Crystal	Symmetry	Case	experimental value	Theory	Remark	Result
RuSi	Pm-3m	(111) surface, outer planes as cut: Si/Ru/Si/Ru at depths of 0.0/0.8/1.7/2.5 Å	-	rev-vdW-DF2	not checked against measurements	WF 5.1 eV
electron-attachment-induced dissociation of N2H2 gas into the NH⁻ anion and neutral NH	-	parent molecule: diazene	-	ωB97M-V//ωB97X-D3(BJ)	not checked against measurements	thermodynamic threshold (T = 0 K) 4.93 eV
a bilayer of WSSe (Se-W-S from the bottom) on WSSe (S-W-Se from the bottom) in AbA BcB stacking	-	sites lettered from the bottom, anions in capitals, doped by two symmetric gates, carriers at 300 K, atoms held fixed	-	rev-vdW-DF2	not checked against measurements	layer-resolved carrier fraction (layer 1 from the bottom, n_e = 0.3×10¹³ cm⁻²) 0.56; layer-resolved carrier fraction (layer 2 from the bottom, n_e = 0.3×10¹³ cm⁻²) 0.44; layer-resolved carrier fraction (layer 1 from the bottom, n_e = 1×10¹³ cm⁻²) 0.56; layer-resolved carrier fraction (layer 2 from the bottom, n_e = 1×10¹³ cm⁻²) 0.44; layer-resolved carrier fraction (layer 1 from the bottom, n_e = 3×10¹³ cm⁻²) 0.55; layer-resolved carrier fraction (layer 2 from the bottom, n_e = 3×10¹³ cm⁻²) 0.45
a (111) superlattice of perovskite SrTiO3 and CaTiO3	-	1 and 1 cation planes in turn, stress-free, space group Pmn21, pseudocubic axes a ≤ b ≤ c	-	DFT (PBEsol)	not checked against measurements; omits the quantum motion that keeps real SrTiO3 non-polar	average polar shift of Ti in the a direction 0.000 Å; mean Ti polar displacement along the b axis 0.045 Å; average polar displacement of Ti along c 0.045 Å
gas-phase dissociative electron attachment e⁻ + CH2Ph → C7H6⁻ (SMILES [CH]c1ccccc1) + H	-	parent molecule: benzyl radical	-	r2SCAN-D4//ωB97X-D3(BJ)	not checked against measurements	thermodynamic threshold (T = 0 K) 3.57 eV
gas-phase reaction SiCl3(CH2CH2CH3) + cyclo[OSiH2OSiH2OSiH2OSiH2] → SiCl2(CH2CH2CH3)(OSiH2OSiH2OSiH2OSiH2Cl)	-	second reactant: a molecular model of a siloxane ring of four Si; surface modeled: silica	-	ωB97X-D3(BJ)	-	d(Si-Cl) for the reacting bond of reactant 1 2.04 Å; MBO of the reacting Si–Cl bond in reactant 1 1.20; Hirshfeld charge of Si in the first reactant 0.36 e; d(Si–O) of the reacting bond in the second reactant 1.63 Å; MBO of the reacting Si–O bond in reactant 2 1.12; q_Hirshfeld(Si) at the reaction site in reactant 2 0.5 e
one Ta atom on free-standing monolayer 1H-MoSe2 with O in place of one Se of the upper face	-	where it lands from below	-	r2SCAN+rVV10	the atom pulls one of the sheet's from its place	Ta Bader charge 1.30 e; Ta magnetic moment (Hirshfeld) 0.23 μB; net magnetic moment (spin) 1 μB; distance of closest approach between Ta and Se atoms 2.32 Å; distance of closest approach between Ta and Mo atoms 2.65 Å
perovskite PbTiO3	-	(001) film at -2% biaxial strain, space group P4mm	-	DFT-LDA	not checked against measurements	total-energy difference (strained minus stress-free cell) 1.1 meV per formula unit; mean in-plane stress (positive for tension) -0.8 GPa
a-In-Zn-O (cation ratio In:Zn = 2:1)	-	O atom (bonded to 3 In and 1 Zn; 3.62 Å from the defect) at an O vacancy holding one H (charge -1; as H on metal; the missing O was bonded to 3 In; nearest metals In at 1.5 Å, In at 2.1 Å, In at 2.4 Å, Zn at 2.4 Å and In at 3.6 Å)	-	LAK on r2SCAN geometries	such values missed their lab check; a learned potential made the glass; it may ionize in a larger cell; metals trap two of the electrons, and in HSE06 such forms are almost never as stable as charge +1; includes a lasting rearrangement of the glass	NQCC C_Q for ¹⁷O 2.72 MHz
polar orthorhombic (Pca21) HfO2 with uncompensated vacancies on 4.69% of the O sites	-	stress-free, Hf32O61 cell, uniform polarization reversal with the polar and spacer layers swapping roles	-	r2SCAN+rVV10	not checked against measurements	polarization switching barrier 79.4 meV per formula unit; energy difference between the reversed and initial states at fixed dopant positions 21.8 meV per formula unit; P_s = ΔP/2 along the c axis 54.9 μC/cm²
cubic indium phosphide	F-43m	Y replacing In	-	r2SCAN+rVV10	-	minimum Y–P interatomic distance in charge state 0 2.67 Å; magnitude of the Y displacement from its lattice site for defect charge 0 0.15 Å
hexagonal zinc (Zn)	P6_3/mmc	-	Zn (hcp, P63/mmc): cohesive energy 1.35 eV per atom (0 K)	rev-vdW-DF2	-	cohesive energy 1.10 eV/atom
shorted PbZr0.5Ti0.5O3-based FeCAP (P4mm phase, (001) orientation) with Ag(001) electrodes	-	17 cation planes thick, ending in PbO, ordered alloy, fcc Ag strained to fit the film, single domain	-	PBEsol on r2SCAN+rVV10 geometries	the same calculation in r2SCAN+rVV10 missed its lab check; an interface reacted; includes any change in the interface's bonding	Δφ_Bn on switching P from pointing toward the electrode to pointing away from it 0.35 eV
hydroxylated wurtzite ZnO(0001) (5.6 bridging OH/nm²)	-	surface Zn atom (bonded to 4 O; 1.3 Å below the adsorbate-free surface's top heavy atom; one of 2 alike) beside intact adsorbed MeOH, coverage 0.92 per nm²	-	PBEsol ΔSCF on r2SCAN+rVV10 geometries	the slab has an unscreened polarization field; the slab's own field lowers the top's lines by roughly 0.2 eV against the substrate's; its calibration, in a metal, may not carry over; a bond of the surface opens	Zn 2p3/2 XPS peak position on a binding-energy scale zeroed at the adsorbate-free surface's vacuum level and calibrated with one measured line 1024.32 eV
gas-phase dissociative ionization e⁻ + AlMe(SH) → Al(SH) + CH3⁺ + 2 e⁻	-	-	-	ωB97M-V//ωB97X-D3(BJ)	not checked against measurements	thermodynamic threshold (T = 0 K) 11.32 eV
solid Hf(C7H7)(C5H5) (C7H7 has SMILES C1=CC=C[CH-]C=C1)	-	molecular crystal, space group Pnma, 4 formula units per primitive cell, hypothetical packing copied from the Zr analogue	-	r2SCAN+rVV10//rev-vdW-DF2	the same calculation in rev-vdW-DF2 missed its lab check on differences between like compounds; melting and decomposition are ignored; a very soft mode may overstate the entropy and pressure	log10 vapour pressure (Pa) at 25 °C -3.9; log10 vapour pressure (Pa) at 100 °C -0.1; log10 vapour pressure (Pa) at 150 °C 1.6; log10 vapour pressure (Pa) at 200 °C 3.0; temperature at which the vapour pressure of the solid reaches 1 Torr 439 K